r2SCAN predicts that the (100) face of YBiSe (P4/nmm, No. 129) (4.2 Å film) has a mean distance to the nearest neighbour of 2.869 Å, a distance between the film's outermost nuclei of 3.193 Å and a shortest distance between two atoms of 2.769 Å.
r2SCAN predicts that the (11-20) surface of AgNiS2 (P63/mmc) (6.6 Å film) has a mean distance to the nearest neighbour of 2.223 Å, a distance between the film's outermost nuclei of 5.055 Å and a shortest distance between two atoms of 2.155 Å.
r2SCAN gives the (100) face of Hf2TiGa2 (P4/mbm, No. 127) (3.5 Å film) a mean distance to the nearest neighbour of 2.753 Å, a distance between the film's outermost nuclei of 2.269 Å and a shortest distance between two atoms of 2.717 Å.
r2SCAN predicts that the (110) surface of ScHfAg (Pnma) (8.5 Å film) has a mean distance to the nearest neighbour of 2.869 Å, a distance between the film's outermost nuclei of 7.723 Å and a shortest distance between two atoms of 2.806 Å.
HSE06 gives the (010) face of ZnBi2O4 (C2/m, No. 12) (3.4 Å film) a mean distance to the nearest neighbour of 1.992 Å, a distance between the film's outermost nuclei of 2.309 Å and a shortest distance between two atoms of 1.941 Å.
r2SCAN predicts that the (010) face of HfNbTi2C4 (Cm, No. 8) (4.7 Å film) has a mean distance to the nearest neighbour of 2.130 Å, a distance between the film's outermost nuclei of 3.150 Å and a shortest distance between two atoms of 2.078 Å.
HSE06 predicts that the (100) face of Tl4InBr5 (I4/m, No. 87) (10.3 Å film) has a mean distance to the nearest neighbour of 3.162 Å, a distance between the film's outermost nuclei of 9.458 Å and a shortest distance between two atoms of 3.124 Å.
PBEsol predicts that the (100) face of NaHgPS4 (I-4, No. 82) (12.7 Å film) has a mean distance to the nearest neighbour of 2.205 Å, a distance between the film's outermost nuclei of 11.51 Å and a shortest distance between two atoms of 1.979 Å.
r2SCAN predicts that the (010) face of Ti3Nb (Amm2, No. 38) (9.5 Å film) has a mean distance to the nearest neighbour of 2.715 Å, a distance between the film's outermost nuclei of 7.704 Å and a shortest distance between two atoms of 2.661 Å.
r2SCAN predicts that the (001) surface of WIr8 (I4/mmm) (7.7 Å film) has a mean distance to the nearest neighbour of 2.612 Å, a distance between the film's outermost nuclei of 5.622 Å and a shortest distance between two atoms of 2.587 Å.
HSE06 predicts that the (11-20) face of Cd2Zn3S2Te3 (R3m, No. 160) (8.4 Å film) has a mean distance to the nearest neighbour of 2.500 Å, a distance between the film's outermost nuclei of 7.511 Å and a shortest distance between two atoms of 2.277 Å.
PBEsol predicts that the (001) surface of Mn3Co2 (C2/c) (5.8 Å film) (remark: doubtful) has a mean distance to the nearest neighbour of 2.263 Å, a distance between the film's outermost nuclei of 4.904 Å and a shortest distance between two atoms of 2.174 Å.
r2SCAN predicts that the (10-10) face of Sc6IrSb2 (P-62m, No. 189) (13.2 Å film) has a mean distance to the nearest neighbour of 2.821 Å, a distance between the film's outermost nuclei of 11.37 Å and a shortest distance between two atoms of 2.614 Å.
PBEsol predicts that the (111) face of Co8N (Fm-3m, No. 225) (4.1 Å film) has a mean distance to the nearest neighbour of 1.957 Å, a distance between the film's outermost nuclei of 2.029 Å and a shortest distance between two atoms of 1.830 Å.
r2SCAN gives the (110) face of Sc2RhZn (P4/mmm, No. 123) (6.8 Å film) a mean distance to the nearest neighbour of 2.746 Å, a distance between the film's outermost nuclei of 4.651 Å and a shortest distance between two atoms of 2.626 Å.
r2SCAN+D3(BJ) gives a 2D form of rhombohedral Bi2Te3 (R-3m, No. 166) (2 layers) a mean distance to the nearest neighbour of 3.097 Å, a height between the outermost atoms of 18.06 Å and a mean spacing of the layers of 10.53 Å.
PBEsol predicts that the (100) face of HfGeS (P4/nmm, No. 129) (5.4 Å film) has a mean distance to the nearest neighbour of 2.565 Å, a distance between the film's outermost nuclei of 3.896 Å and a shortest distance between two atoms of 2.491 Å.
r2SCAN gives the (110) face of Hg2SeTe (I-42d, No. 122) (6.7 Å film) a mean distance to the nearest neighbour of 2.671 Å, a distance between the film's outermost nuclei of 5.113 Å and a shortest distance between two atoms of 2.611 Å.
PBEsol gives the (100) surface of TiNiGe2 (P4/nmm) (7.4 Å film) a mean distance to the nearest neighbour of 2.459 Å, a distance between the film's outermost nuclei of 5.830 Å and a shortest distance between two atoms of 2.282 Å.
PBEsol gives a film, in (11-20) orientation, of GdPtP (about 10 Å thick, with La for the outermost Gd) a mean distance to the nearest neighbour of 2.556 Å, a height between the outermost atoms of 8.498 Å and a distance from a replaced site to the nearest atom of the rest of the film of 2.998 Å.
HSE06 predicts that the (11-20) face of Sr2SbBr (R-3m, No. 166) (4.7 Å film) has a mean distance to the nearest neighbour of 3.066 Å, a distance between the film's outermost nuclei of 2.764 Å and a shortest distance between two atoms of 3.032 Å.
r2SCAN predicts that the (010) face of Mg2NiGa3 (Cmcm, No. 63) (8.5 Å film) has a mean distance to the nearest neighbour of 2.584 Å, a distance between the film's outermost nuclei of 7.326 Å and a shortest distance between two atoms of 2.355 Å.
r2SCAN gives the (001) face of Au3Cu (Pmmn, No. 59) (9.8 Å film) a mean distance to the nearest neighbour of 2.765 Å, a distance between the film's outermost nuclei of 7.904 Å and a shortest distance between two atoms of 2.756 Å.
r2SCAN predicts that the (100) surface of LaPtGe3 (I4mm) (4.5 Å film) has a mean distance to the nearest neighbour of 2.645 Å, a distance between the film's outermost nuclei of 2.918 Å and a shortest distance between two atoms of 2.481 Å.